First-principles data

When Ta2MoWC2 [P3m1] is calculated with DFT-PBEsol, the formation energy per atom is -0.39 eV atom⁻¹.